Calculated properties

Compound, System, Functional, Remark, ¹⁷O quadrupolar coupling constant C_Q [MHz]
amorphous InGaZnO4 (cooled at 270 K/ps), "O atom (bonded to 2 Ga and 1 Zn; 2.28 Å from the defect) at an O vacancy holding one H (charge -1; as H on metal; the missing O was bonded to 2 In, 1 Ga and 1 Zn; nearest metals In at 1.9 Å, Ga at 1.9 Å, Zn at 2.0 Å, In at 2.7 Å and Ga at 3.6 Å)", LAK on r2SCAN geometries, "such values missed their lab check; a learned potential made the glass; it may ionize in a larger cell; metals trap two of the electrons, and in HSE06 such forms are almost never as stable as charge +1; the sign means little, as η is near 1", 4.36